Task: estimate the r2SCAN+rVV10 result for KAgBr4 (C2/c).
Answer: formation energy -0.79 eV atom⁻¹

Q: What does r2SCAN+rVV10 give for C17H13BrN4O2 (P-1)?
A: The formation energy is -0.11 eV atom⁻¹.

Task: estimate the r2SCAN result for Y4AlS3 (Cmmm).
Answer: formation energy -1.75 eV atom⁻¹

Task: estimate the r2SCAN result for KV2AsO8 (C2/m).
Answer: formation energy -2.16 eV atom⁻¹

Q: What does r2SCAN+rVV10 give for Fr4O5Te (I4)?
A: The formation energy is -1.54 eV atom⁻¹.

Q: What does r2SCAN give for Ca3ZnGa2 (P4/mmm)?
A: The formation energy is -0.40 eV atom⁻¹.

Q: What does r2SCAN give for Zr2MnRh (P4/mmm)?
A: The formation energy is -0.44 eV atom⁻¹.

Q: What does r2SCAN give for CoTa8Se8 (Pnma)?
A: The formation energy is -0.74 eV atom⁻¹.

Task: estimate the r2SCAN result for MgRuSn (I4mm).
Answer: formation energy -0.20 eV atom⁻¹

Q: What does r2SCAN give for La2Au3Al6 (P-62m)?
A: The formation energy is -0.68 eV atom⁻¹.

Task: estimate the r2SCAN result for MoFe2GaN (P4/mmm).
Answer: formation energy -0.17 eV atom⁻¹

Task: estimate the r2SCAN result for La4PtAl (P21/m).
Answer: formation energy -0.55 eV atom⁻¹

Q: What does r2SCAN give for Sc3AsO7 (C2221)?
A: The formation energy is -3.08 eV atom⁻¹.

Q: What does r2SCAN+rVV10 give for C28H22N2O18Sm2 (P-1)?
A: The formation energy is -0.75 eV atom⁻¹.

Task: estimate the r2SCAN result for PuSbO5 (C2/c).
Answer: formation energy -2.26 eV atom⁻¹

Task: estimate the r2SCAN result for Eu3OsO7 (Cmcm).
Answer: formation energy -2.60 eV atom⁻¹

Task: estimate the r2SCAN result for Sc2Pt5Au (Pbam).
Answer: formation energy -1.06 eV atom⁻¹

Q: What does r2SCAN give for V5B2As (I4/mcm)?
A: The formation energy is -0.78 eV atom⁻¹.

Task: estimate the r2SCAN result for LiBC4N4 (P-43m).
Answer: formation energy -0.03 eV atom⁻¹

Task: estimate the r2SCAN result for Y2CoSi (P21/m).
Answer: formation energy -0.48 eV atom⁻¹

Task: estimate the r2SCAN result for Ca6Ag3Si5 (Cm).
Answer: formation energy -0.50 eV atom⁻¹

Q: What does r2SCAN+rVV10 give for Rb3LaSm2Te6 (C2/m)?
A: The formation energy is -1.69 eV atom⁻¹.

Q: What does r2SCAN+rVV10 give for ScTe3 (Cmcm)?
A: The formation energy is -0.81 eV atom⁻¹.

Q: What does r2SCAN+U+rVV10 give for C4H10CoKN2O7 (P2/c)?
A: The formation energy is -0.90 eV atom⁻¹.